Simulation summary

Calculations on a (001)-oriented Pd5Pt2 surface (C2/m) (12.2 Å film) with EAM (force field) yield a surface energy γ of 1.8 J/m2.
With HSE06 hybrid DFT, we obtain for a (010)-oriented Sn4Pd2La3 surface (C2/m) (7.0 Å film) (remark: doubtful: it includes the strain energy of another functional's geometry) a surface energy γ of 1.1 J/m2.
Calculations on the (001) surface of Zr2NiCu (P21/m) (17.8 Å film) with r2SCAN meta-GGA yield a surface energy γ of 2.1 J/m2.
Calculations on a (110)-oriented In2PdZr surface (Cmcm) (8.1 Å film) with DFT (PBEsol) yield a surface energy γ of 1.6 J/m2.
Calculations on a (110)-oriented Ga2CuAuLa surface (P4/nmm) (8.7 Å film) with r2SCAN meta-GGA yield a surface energy γ of 1.1 J/m2.
Calculations on the (100) surface of In4GaAs2Sb3 (I-4m2) (8.9 Å film) with r2SCAN+D3(BJ) (remark: doubtful: it includes the strain energy of another functional's geometry) yield a surface energy γ of 0.6 J/m2.
With TM, we obtain for a (010)-oriented W2Ta2C3Si surface (C2/m) (4.6 Å film) (remark: doubtful: it includes the strain energy of another functional's geometry) a surface energy γ of 2.9 J/m2.
With sX-LDA, we obtain for a (010)-oriented beta-RbCO2 surface (11.3 Å film) (remark: doubtful: it includes the strain energy of another functional's geometry) a surface energy γ of 1.8 J/m2.
Calculations on a (001)-oriented Ti6CN2 surface (P4_2/mnm) (4.6 Å film) with mBEEF (remark: doubtful: it includes the strain energy of another functional's geometry) yield a surface energy γ of 2.6 J/m2.
With PET-OMat-S (machine-learned potential), we obtain for the (10-10) surface of IrCo5 (P-62m) (11.3 Å film) a surface energy γ of 2.5 J/m2.
Calculations on a (100)-oriented Zn2Co5Mn surface (I4/mmm) (6.0 Å film) with r2SCAN meta-GGA yield a surface energy γ of 2.1 J/m2.
With HSEsol, we obtain for a (100)-oriented CuNiSc surface (Cmcm) (5.9 Å film) (remark: doubtful: it includes the strain energy of another functional's geometry) a surface energy γ of 1.7 J/m2.
With DFT (PBEsol), we obtain for a (100)-oriented Al6CuRu2 surface (C2/m) (4.2 Å film) a surface energy γ of 1.7 J/m2.
Calculations on a (010)-oriented CoAgF4 surface (Cmmm) (10.9 Å film) with r2SCAN meta-GGA (remark: not the ground state) yield a surface energy γ of 0.2 J/m2.
Calculations on a (10-10)-oriented LuMg2 Laves phase surface (5.1 Å film) with r2SCAN meta-GGA yield a surface energy γ of 1.0 J/m2.
With HSE12s, we obtain for a (110)-oriented CoRuSc2 surface (Fm-3m) (8.8 Å film) (remark: doubtful: it includes the strain energy of another functional's geometry) a surface energy γ of 2.2 J/m2.
With HISS, we obtain for a (001)-oriented Rh2Ru surface (I4/mmm) (11.3 Å film) (remark: doubtful: it includes the strain energy of another functional's geometry) a surface energy γ of 2.6 J/m2.
With DFT (PBEsol), we obtain for a (110)-oriented ordered Hf0.25Zr0.75N surface (P4/mmm) (4.5 Å film) a surface energy γ of 1.7 J/m2.
Calculations on the (001) surface of Ba2GeO4 (I4/mmm) (12.9 Å film) with HSE06 hybrid DFT yield a surface energy γ of 0.3 J/m2.
With r2SCAN meta-GGA, we obtain for a (10-10)-oriented RhLiSe2 surface (P-3m1) (6.5 Å film) a surface energy γ of 0.8 J/m2.
With BEEF-vdW, we obtain for a (10-10)-oriented Ga4NiRh2La surface (R-3m) (3.6 Å film) (remark: doubtful: it includes the strain energy of another functional's geometry) a surface energy γ of 1.2 J/m2.
With HSE06 hybrid DFT, we obtain for the (0001) surface of Ni3Au2In2 (R-3m) (13.3 Å film) (remark: doubtful: it includes the strain energy of another functional's geometry) a surface energy γ of 1.0 J/m2.
Calculations on a (11-20)-oriented AuSrP surface (P-6m2) (10.6 Å film) with PET-OMat-S (machine-learned potential) yield a surface energy γ of 0.7 J/m2.
With HSE12s, we obtain for a (10-10)-oriented Mo6Nb surface (R-3) (3.4 Å film) (remark: doubtful: it includes the strain energy of another functional's geometry) a surface energy γ of 3.4 J/m2.